HSE run on amorphous Hf33.33O66.67 (at.%), Gd-on-Hf substitution, mean of the individual site values (remark: this method failed its lab check; a learned potential made the glass; the carrier often lies away from the defect) finished: transition level above valence band (0/-1) = 1.16 eV, transition level below conduction band (0/-1) = 4.45 eV
r²SCAN run on amorphous Zr33.33O66.67 (at.%), Lu-on-Zr substitution, mean of the individual site values (remark: the same calculation in HSE06 failed its lab check; a learned potential made the glass) finished: transition level above valence band (0/-1) = 0.41 eV
HSE run on amorphous InGaZnO₄, Ptᵢ, averaged over sites (remark: this method failed its lab check; a learned potential made the glass) finished: transition level above valence band (+3/+2) = 0.82 eV, transition level below conduction band (+3/+2) = 1.87 eV, transition level above valence band (+1/0) = 2.08 eV, transition level below conduction band (+1/0) = 0.61 eV, transition level above valence band (+2/0) = 2.37 eV, transition level below conduction band (+2/0) = 0.32 eV
HSE run on amorphous Al2O3, S on O's site, mean over sites (remark: this method failed its lab check; a learned potential made the glass) finished: transition level above valence band (+2/+1) = 1.99 eV, transition level below conduction band (+2/+1) = 3.47 eV, transition level above valence band (+1/0) = 1.34 eV, transition level below conduction band (+1/0) = 4.12 eV, transition level above valence band (+2/0) = 1.67 eV, transition level below conduction band (+2/0) = 3.80 eV
HSE run on amorphous N57.14Si42.86, Au at an interstitial site, mean of the individual site values (remark: this method failed its lab check in oxides; a learned potential made the glass) finished: transition level above valence band (+1/-1) = 2.32 eV, transition level below conduction band (+1/-1) = 1.89 eV